crystal  symmetry  theory  CBM effective mass [m_0]
Sr10Fe5WMo4O30  P-1  r2SCAN+U  1.70
C8H12N2O6  P21  r2SCAN+rVV10  3.40